1. splitting of adsorbed SiH3Cl into adsorbed SiH3 and one chlorine adatom on Si-terminated CoSi2(111) with silicon predeposited at an areal density of 16.1 atoms/nm², periodic surface cell of 1.12 square nanometres: rev-vdW-DF2 d(Si–Cl) at the transition state for the bond being cleaved 2.35 angstrom, magnitude of the imaginary vibrational wavenumber at the saddle point, slab kept rigid 261 1/cm, net Bader charge on the adsorbate in the activated complex -0.17 e, E_ZPE(TS) − E_ZPE(IS) -0.04 eV
2. SiHCl* dissociation to SiH* + Cl* at the (110) surface of molybdenum: rev-vdW-DF2 (remark: the barrier may be far too high, as the path may not begin at the reactant's lowest pose) d(Si–Cl) at the transition state for the bond being cleaved 2.41 angstrom, magnitude of the imaginary vibrational wavenumber at the saddle point, slab kept rigid 78 1/cm, net Bader charge on the adsorbate in the activated complex -0.67 e, E_ZPE(TS) − E_ZPE(IS) -0.01 eV